Computed values

CsRbCaCl4 [I4mm] by DFT (LDA) -> electron band mass 0.40 m₀
Ba4SiGeTe4Se4 [Pm] by r2SCAN+rVV10 -> electron band mass 0.43 m₀
CuAgCdSnS2Te2 [C2] by hybrid DFT (HSE06) -> electron band mass 0.11 m₀
RaGaO6I [P312] by DFT-PBEsol -> electron band mass 0.49 m₀
Rb2TeBrCl5 [Cm] by DFT-PBEsol (remark: doubtful) -> electron band mass 0.60 m₀
Ba3Al2WO9 [P-3m1] by DFT (r2SCAN) (remark: doubtful) -> electron band mass 1.44 m₀
SrLi6F8 [R-3] by r2SCAN+D3(BJ) -> electron band mass 0.69 m₀
Ba2SrCl6 [P-62m] by DFT-PBEsol -> electron band mass 0.58 m₀